According to r2SCAN on HSE06 geometries, interstitial H next to interstitial H in MgO in Fm-3m (charge +1, spin 1/2, about D2h symmetry, nucleus: O with 6 Mg at 2.09 to 2.11 Å, 2.75 Å from the atom with the most spin, mean of 2 alike) (remark: this charge is never the stable one; in a test radical the isotropic part was over 25% off the all-electron value) has an a_iso(¹⁷O) of -9.25 MHz and a ¹⁷O dipolar hyperfine coupling T (A∥ = a_iso + 2T) of -1.77 MHz.

At the transition-state theory on r2SCAN+rVV10 level, thiophene adsorbed on clean (110) surface of molybdenum (1.12 nm² cell) shows an Arrhenius E_des for intact molecular desorption at 250 °C of 2.87 eV, a log10(A_des / s⁻¹) for molecular desorption at 250 °C of 17.8, a log10 of the molecular desorption rate constant in s⁻¹ at 150 °C of -16.5, a log10 of the molecular desorption rate constant in s⁻¹ at 250 °C of -9.9, a log10 of the molecular desorption rate constant in s⁻¹ at 350 °C of -5.5 and a log10 of the molecular desorption rate constant in s⁻¹ at 450 °C of -2.3.

According to r2SCAN+rVV10, a free-standing (111) slab of polar orthorhombic (Pca21) ZrO2 with 5 cation layers (polar axis c, 1×2 cell, with 1 × (O²⁻ added on the positive face and O²⁻ taken off on the negative face) per 92 Å² cell) (remark: not checked against measurements) has a cation interlayer relaxation Δd_1,2 vs. bulk (counted from the P+ surface) of -0.7 %, a cation interlayer relaxation Δd_2,3 vs. bulk (counted from the P+ surface) of -0.2 %, a cation interlayer relaxation Δd_3,4 vs. bulk (counted from the P+ surface) of 0.1 % and a cation interlayer relaxation Δd_4,5 vs. bulk (counted from the P+ surface) of -0.1 %.

According to ωB97X-D3(BJ), gaseous FeCl(CO)3⁺ (quintet, cation of: tricarbonylchloroiron) has a distance between the iron and chlorine atoms of 2.108 Å, a center–ligand internuclear distance R(Fe–C) of 2.167 Å, a smallest ∠(C–Fe–C) of 101 deg, a largest C–Fe–C bond angle of 124 deg, a smallest angle between Fe–C and Fe–Cl bonds at the same Fe atom of 103 deg and a largest angle subtended at Fe by C and Cl of 112 deg.